Simulation summary

rock-salt nickel monoxide, Al substituting for Ni, doped with 25% aluminum by PBEsol (remark: not the ground state; doubtful) => spin polarisation near the Fermi level -14.51 %, net spin moment of the cell 1.747 μB, largest spin moment on one atom 0.489 μB
cadmium mercury beryllium sulfide (CdHgBe2S4) [P3m1, #156] by HSE06@PBE => computed band gap 1.9 eV
Si4GeC3 [P-43m, #215], H substituting for C, doped with 8.33% hydrogen by PBEsol => mean distance from the doped site to its 4 nearest neighbours 2.235 Å, change in volume per atom -0.405 %
zinc-blende aluminium nitride, neutral N-site vacancy, 54 atoms/cell by r2SCAN+D4 => computed widest gap near the Fermi level 2.948 eV, computed gap between filled and empty levels 0.000 eV [experiment: undoped AlN (zinc blende, F-43m): band gap 5.34 eV (indirect)]
wurtzite zinc(II) selenide(10-10) slab, 10.4 Å slab by HSE06@PBE => ionization potential 6.3 eV [experiment: ZnSe (F-43m): ionisation energy 6.76 eV]
hafnium zirconium molybdenum carbide (HfZrMo2C4) [C2/m, #12], (010) surface, 6.3 Å slab by PBE => work function 3.7 eV
niobium aluminum carbide (Nb3AlC2) [P63/mmc, #194], neutral Nb-on-Al antisite defect, 48 atoms/cell by PBEsol => mean outward shift of the defect site's first shell of neighbours 0.017 Å, largest shift of a host atom 0.066 Å
HfTiGe2Si2(110) slab [F222, #22], 8.6 Å slab by PBEsol => mean distance to the nearest neighbour 2.551 Å, distance between the film's outermost nuclei 7.840 Å, shortest distance between two atoms 2.433 Å
GaAlNP [P3m1, #156] by PBEsol => energy of formation -0.4 eV per atom
α-PbO2-type stannic oxide(100) slab [Pbcn, #60], 7.2 Å slab by PBE => electron affinity 6.7 eV [experiment: SnO2 (P42/mnm): electron affinity 4.8 eV]
indium gallium nitride (In2Ga3N5) [R3m, #160], neutral Ga-on-In antisite defect (site 1 of 2), relative to the pure elements, supercell of 30 atoms by RPBE (remark: doubtful: it includes the strain energy of another functional's geometry) => defect formation energy -1.7 eV
MnP-type PdSi [Pnma], (010) surface, 6.9 Å film by PBEsol => work function 4.7 eV
SnGe3Si8 [C2, #5] by PET-OMAD-S (machine-learned potential) => energy of formation 0.0 eV per atom
Al2GeSiO7 [Cm, #8] by PBE0@PBE => computed band gap 6.5 eV
Pb2SSe(100) slab [P4/nmm, #129], 8.6 Å slab by LDA => surface energy 0.5 J/m²
niobium(IV) selenide [P63/mmc, #194], atomically thin sheet, 1-layer by optB88-vdW => density of states within about 0.2 eV of the Fermi level 0.939 states/eV per atom